{"formula": "MgCuAs", "case": "film, in (11-20) orientation,, thickness ≈ 8 Å, indices referred to the ordered cell, Hg substituted for the outermost Mg", "xc": "HSE06", "calculated E_g [eV]": 0.73}
{"formula": "Nb6ON5", "sg": "I4/mmm", "xc": "PBEsol", "calculated E_g [eV]": 0.00}
{"formula": "Ag2Al2SSe3", "sg": "C2", "xc": "TASK", "calculated E_g [eV]": 2.96}
{"formula": "BaAu3Bi3(0001) slab", "sg": "P63/m", "case": "thickness t = 12.0 Å", "xc": "MVS", "calculated E_g [eV]": 0.00}
{"formula": "EuIrSn2(001) slab", "sg": "Cmcm", "case": "thickness t = 3.7 Å", "xc": "HSE06", "calculated E_g [eV]": 0.00}
{"formula": "Sr3Au4Al2", "sg": "C2/m", "xc": "HSE06", "calculated E_g [eV]": 0.00}
{"formula": "Sc4ZrRu5(110) slab", "sg": "P4/mmm", "case": "thickness t = 4.5 Å", "xc": "HISS", "calculated E_g [eV]": 0.00}
{"formula": "Ti6CN2(001) slab", "sg": "P42/mnm", "case": "thickness t = 9.1 Å", "xc": "HSE06", "calculated E_g [eV]": 0.00}